Computed values

Crystal  Symmetry  Theory  Result
Na$_3$IBr$_6$  No. 14  r2SCAN+rVV10  zz component of the I electric-field-gradient tensor in its principal axis system -156 ×10²¹ V/m²; I quadrupolar asymmetry parameter η$_Q$ 0.10; absolute value of eQV_zz/h at the iodine nucleus 2594 MHz; highest NQR transition frequency for I 777 MHz
HgNiGe$_2$O$_6$  No. 15  HSE  largest unsigned sphere-projected magnetic moment among nickel sites 1.73 μB